Q: What does rev-vdW-DF2//r²SCAN+rVV10 give for the reaction In (second layer) + Ge (top layer) → In (top layer) + Ge (second layer) (direct exchange between the top two layers; the two bonded atoms swap places directly, with no adatom or vacancy to help) on clean Ge(001)-(2×1) surface (2.56 nm² cell) (remark: not checked against measurements)?
A: The reaction barrier starting from an intermediate, E_act is 0.48 eV, the reverse barrier height Eb,rev is 0.91 eV and the overall reaction barrier, maximum energy rise from any state to a subsequent state is 0.52 eV.

Q: What does DFT-r2SCAN give for the O-O pair (Oᵢ–Oᵢ) in beta-trisilicon tetranitride (space group P6₃/m) (charge -1, C1 symmetry, atom: the defect's N, with 1 N and 2 Si as neighbours)?
A: The largest principal self-force constant with all other atoms frozen is 53.4 eV/Å², the intermediate principal value of the onsite force-constant tensor Φii (all other atoms clamped) is 21.0 eV/Å² and the on-site force constant along the softest direction (all other atoms fixed) is 10.0 eV/Å².

Task: estimate the DFT-PBEsol result for P segregated at the Σ9 (221)[11̄0] symmetric tilt grain boundary in fcc Ir (one solute atom per 0.89 nm²) (remark: only its sign in r2SCAN was checked against measurements).
Answer: Rice-Wang strengthening energy per solute atom (positive = strengthening, negative = embrittling), solute in its most stable site on either fracture surface -1.39 eV

Q: What does DFT (LDA) give for Pca21-phase HfO₂ in which Zr fills adjacent cation planes normal to b in turn, on 25% of the cation sites (stress-free, Hf24Zr8O64 cell, uniform polarization reversal with the polar and spacer layers swapping roles) (remark: not checked against measurements; another path to the same state is lower)?
A: The energy barrier to polarisation reversal, ΔEb is 139.5 meV per formula unit.

Q: What does RPBE at r²SCAN's lattice give for the Bi-Si pair (Bi_Si–Siᵢ) in Si (elemental silicon) (charge 0, Cs symmetry) (remark: further local modes may be missing)?
A: The shortest Si–Si bond length at the defect (64-site supercell, single k-point) is 2.279 Å.

Task: estimate the HSE06 ΔSCF on r²SCAN+rVV10 geometries result for a C atom (bonded to 3 H and C; one of 4 alike) of intact adsorbed Si(OEt)4 on non-crystalline InGaZnO₄ carrying 6.9 OH per nm² of surface (coverage 0.86 per nm²) (remark: not checked against measurements; one small patch, and a learned potential made the glass; the surface is metastable, as it has a lower form; partly dissociated, with a bond stretched by over 18%; a bond of the surface opens).
Answer: core-level C 1s binding-energy shift (relative to C bonded to 3 H and C in gaseous Si(OEt)4) -0.95 eV

Task: estimate the r²SCAN+rVV10 result for HfCl₄(ads) on bare monoclinic-phase HfO₂(001) (coverage 0.95 per nm², intact) (remark: partly dissociated, with a bond stretched by over 18%; the surface is metastable, as it has a lower form; a bond of the surface opens).
Answer: surface deformation energy 2.79 eV, molecular deformation energy on adsorption 3.22 eV, interaction energy of adsorbate and substrate frozen in their adsorbed geometries -10.40 eV, change in nonlocal dispersion energy on adsorption -0.67 eV, adsorption-induced change in zero-point energy 0.04 eV and maximum harmonic frequency of the adsorbate 372 cm⁻¹

Task: estimate the ωB97M-V//ωB97X-D3(BJ) result for gaseous TeI4 (name: tellurium tetraiodide) (remark: not checked against measurements; probably a little low, as the bonds to iodine come out too short).
Answer: electron affinity at the fixed neutral geometry 2.48 eV and VDE (anion) 4.09 eV

Task: estimate the r²SCAN+rVV10 result for a surface O atom (bonded to 3 Sn, and to Hf of the adsorbate; 1.3 Å below the adsorbate-free surface's top heavy atom) beside the adsorbed product of the step HfCl4 → HfCl3* + Cl* on bare rutile SnO2(110) (coverage 0.78 per nm²) (remark: the product may have lower forms).
Answer: shortest O–Sn bond length 2.12 Å, max. O-Sn bond distance 2.15 Å and r(O_surf–Hf_ads) 2.41 Å

Task: estimate the r²SCAN+rVV10 result for the removal of one surface atom as Cu(g) on Cu(110) + 5.6 N/nm² (adsorbed on the bare surface) (0.72 nm² cell) (remark: not checked against measurements; a rebuilt layer, which a real surface needn't reach; an upper bound).
Answer: E_removal (easiest site found, any ligands from the surface) 4.89 eV

Q: What does optB88-vdW//rev-vdW-DF2 give for the reaction Mo(N(CH3)2)2(NH2)* → Mo(N(CH3)2)2* + NH2* on Mo/N-terminated β-Mo2N(001) (remark: the same calculation in rev-vdW-DF2 missed its lab check)?
A: The reaction barrier measured from the adsorbed reactant is 0.71 eV.

Q: What does optB88-vdW//PBE0-D3(BJ) give for the gas-phase reaction NbI5 → NbI4 + I (remark: not checked against measurements)?
A: The enthalpy of reaction at 298 K is 162.9 kJ mol⁻¹.

Q: What does ωB97M-V//r²SCAN+rVV10 give for Hf(NMe2)4 adsorbed on bare GaN(10-10) (coverage 0.55 per nm², intact) (remark: not checked against measurements)?
A: The Ead (negative values indicate attraction to the surface) is -5.06 eV.

Task: estimate the PBEsol + Boltzmann transport with a constant relaxation time result for Mo₅Ge₃ (space group I4/mcm) (r2SCAN structure) (remark: the same calculation in r2SCAN missed its lab check on Hall coefficients for a constant mean free path).
Answer: normal Hall coefficient at 295 K (low field along a, negative for n-type conduction) -3.48 ×10⁻¹⁰ m³/C, low-field ordinary Hall coefficient RH at 295 K for B ∥ c 3.19 ×10⁻¹⁰ m³/C and directionally averaged low-field Hall coefficient R0 at T = 295 K -1.26 ×10⁻¹⁰ m³/C

Q: What does CCSD(T)//ωB97X-D3(BJ) give for the gas-phase dissociative electron attachment e⁻ + P(vinyl) → P + C2H3⁻ (remark: not checked against measurements)?
A: The thermochemical threshold Eth(0 K) is 2.87 eV.

Task: estimate the rev-vdW-DF2 result for adsorbed Si₂ on Si-terminated CoSi₂(111).
Answer: q_Bader(ads) 0.29 e, adsorption-induced work function change at a coverage of one adsorbate per 1.12 nm² -0.13 eV and maximum harmonic vibrational wavenumber of the adsorbate 397 cm⁻¹

Task: estimate the ωB97M-V/SMD//B3LYP-D4 result for the aqueous oxidation of the In-As bond of InCl2(H2O)-AsH2 (a cluster model of InAs) by H2O2 (3 further explicit waters, etchant at 1 mol/L, multistep oxidation) (remark: this method missed its lab check; no saddle was found, so a constrained structure stands in for it; includes the metal's uptake of water; the metal may hold too few waters).
Answer: Gibbs free energy of TS2 (In–As bond cleavage) relative to the separated reactants at 25 °C -243.7 kJ mol⁻¹

Q: What does DFT-r2SCAN give for an In atom (bonded to 4 O and 1 H; to 5 O without the defect; 1.79 Å from the defect) at interstitial H (charge -1; as H on metal; nearest metals Zn at 1.7 Å, In at 1.8 Å, Zn at 2.7 Å, Zn at 2.8 Å and Zn at 2.8 Å) in amorphous In-Zn oxide (In:Zn = 1:1) (remark: such values missed their lab check, which had only other elements; a learned potential made the glass; usually not the lowest form at this charge)?
A: The ¹¹⁵In nuclear quadrupole coupling constant (C_Q) is 320 MHz and the electric-field-gradient (EFG) asymmetry η is 0.25.

Q: What does PBEsol ΔSCF on r²SCAN+rVV10 geometries give for an F atom (in F2Si; bonded to Si; one of 2 alike) of reacted SiF2 (inserted into a surface Si-O bond) on non-crystalline SiO₂ carrying 4.1 OH per nm² of surface (coverage 0.69 per nm²) (remark: its lab check passed, but had no case like this; one small patch, and a learned potential made the glass; the surface is metastable, as it has a lower form; other products may be lower)?
A: The F 1s BE (vs. E_vac of the adsorbate-free surface, one-point calibration to experiment) is 692.27 eV.

Q: What does dielectric-dependent range-separated hybrid r²SCAN give for H_Se point defect in suspended monolayer InSe?
A: The preferred charge state when the Fermi level lies at the middle of the band gap is 1 e, the q_max (stable charge states) is 1 e and the most negative stable charge state is -1 e.

Q: What does r²SCAN+rVV10 give for the reaction La(acac)2* + F* → La vacancy + LaF(acac)2(g) at a top La atom (originally bonded to 9 F) on LaF₃(0001) surface (1.33 nm² cell) (remark: not checked against measurements; a state may be metastable)?
A: The desorption energy (E_des) of the etch product is 5.61 eV.

Task: estimate the DFT-r2SCAN result for cleavage fracture along a (0001) sheet of H_i defects in SiC (carborundum) (space group P6₃mc) (4H polytype, 24.4 H per nm² or 2 per primitive cell of the plane, neutral cell, cut between atomic planes 1.89 Å apart, with Si outermost on one side and C on the other) (remark: the guests by themselves already part the crystal; on a k-mesh that may miss the band edges).
Answer: calculated Eg with the two halves rigidly pulled apart by 0.25 Å 2.58 eV, calculated Eg with the two halves rigidly pulled apart by 0.45 Å 2.62 eV, calculated Eg with the two halves rigidly pulled apart by 0.52 Å 2.63 eV, calculated Eg with the two halves rigidly pulled apart by 0.65 Å 2.65 eV, calculated Eg with the two halves rigidly pulled apart by 0.9 Å 2.69 eV and calculated Eg with the two halves rigidly pulled apart by 1.4 Å 2.76 eV

Q: What does RPBE ΔSCF on r²SCAN+rVV10 geometries give for a surface Al atom (bonded to 6 Ni and 4 Al, and to F of the adsorbate; 0.1 Å above the adsorbate-free surface's top heavy atom; Al-Ni 2.46 to 2.62 Å, Al-Al 2.88 to 3.01 Å, Al-adsorbate F 1.70 Å; one of 2 alike) beside reacted SF6 (split into F3S (on Ni) and 3 × F (on Al)) on clean NiAl(110) slab (coverage 1.08 per nm²) (remark: its lab check passed, but had no case like this; other products may be lower)?
A: The aluminum 2p3/2 core-electron binding energy shift (ΔCEBE) from the same level in the substrate is 0.33 eV.

Task: estimate the HSE06-D3(BJ)//r²SCAN+rVV10 result for the reaction NH2* + H2O2 → OOH* + NH3 (surface group's replacement) on amorphous Si2N2O with 1.7 NH2, 3.4 OH and 3.4 NH per nm² (1.18 nm² cell) (remark: not checked against measurements; its edge-sharing tetrahedra may be unusually reactive; one patch of a glass that a learned potential made).
Answer: E(separated products) − E(separated reactants) -0.38 eV, reaction energy from separated reactants to adsorbed products, before desorption -0.80 eV and desorption energy of the gas-phase product 0.42 eV

Task: estimate the harmonic transition-state theory on rev-vdW-DF2 result for dissociation of adsorbed NHNH into 2 adsorbed NH on W(110) (remark: this method missed its lab check on barriers).
Answer: log10(kf/s⁻¹) at 200 °C 12.1, log10(kf/s⁻¹) at 300 °C 12.4, log10(kf/s⁻¹) at 400 °C 12.5, log10 of the reverse rate constant in s⁻¹ at 300 °C, per site at unit coverages -10.9 and log10 of the reactive sticking coefficient at 300 °C 0.0

Task: estimate the DFT-r2SCAN result for slip by 1/2[1-10] on (111) in PbS (space group Fm-3m).
Answer: length of the slip vector, b 4.225 Å

Task: estimate the r²SCAN ΔSCF on HSE06 geometries result for a Hf atom (bonded to 5 O at 2.02 to 2.44 Å and 1 Hf at 3.73 Å; 2.1 Å from the defect's centre; 1.5 Å into the monoclinic HfO2 from the interface) at an O vacancy (charge -2; 1.8 Å into the monoclinic HfO2 from the interface) in a stack of monoclinic HfO2(001) on amorphous SiO2 (remark: atoms' shifts narrowly missed their lab check; one small model of the interface; the frozen core made Hf's shifts 21% too large in test molecules).
Answer: Hf 4f core-level shift relative to the same atom in the defect-free structure -1.89 eV

Q: What does PBEsol (partly with r²SCAN force constants) + T-matrix and Boltzmann transport give for H on C's site in C (space group Fd-3m) (charge +1, H relaxed off the site, no free-carrier scattering, 1e20 defects/cm³) (remark: the same calculation in r2SCAN missed its lab check on dopants that give free carriers; from a small supercell, whose images affect the defect strongly)?
A: The average rate of phonon scattering by defects at 4 THz from bond-stiffness changes alone is 0.62 ns⁻¹, the average rate of phonon scattering by defects at 6 THz from bond-stiffness changes alone is 4.3 ns⁻¹, the average rate of phonon scattering by defects at 8 THz from bond-stiffness changes alone is 56 ns⁻¹, the average rate of phonon scattering by defects at 12 THz from bond-stiffness changes alone is 100 ns⁻¹, the average rate of phonon scattering by defects at 16 THz from bond-stiffness changes alone is 170 ns⁻¹ and the average rate of phonon scattering by defects at 24 THz from bond-stiffness changes alone is 110 ns⁻¹.

Task: estimate the ωB97M-V//ωB97X-D3(BJ) result for the reaction Ta(SH)(g) → Ta(g) + SH(g) (remark: not checked against measurements; a ground state's spin is unsure; an atom's spin-orbit lowering may be too small).
Answer: BDE(0 K) 3.19 eV

Q: What does HSE06 on r²SCAN+rVV10 geometries give for wurtzite AlN with In on 33.3% of the cation sites ((0001) film at 0% biaxial strain, one quasi-random Al32In16N48 cell, uniform polarization reversal through the layered hexagonal structure)?
A: The calculated energy gap (at the transition state) is 3.01 eV.

Q: What does one-shot HSE06 on r²SCAN+rVV10 orbitals and geometries give for a free-standing (110) film of 4 cation layers cut from tetragonal (P42/nmc) ZrO2 (indexed on a 3.6 × 3.6 × 5.2 Å cell, with 2 × (O replaced by 2 F) on each face per 26 Å² cell) (remark: not checked against measurements)?
A: The energy of the uncleaved crystal above the bulk monoclinic phase (space group P21/c) is 96.6 meV per cation.

Task: estimate the r²SCAN+rVV10+SOC result for substitutional O on the Se sublattice next to an adjacent V_Se in the same Se sublayer of unsupported monolayer 2H-WSe₂ (remark: such values missed their lab check).
Answer: ε(−/0) − Ev 1.24 eV, Ec − ε(−/0) 0.17 eV and (0/-1) charge transition level relative to the vacuum level -3.85 eV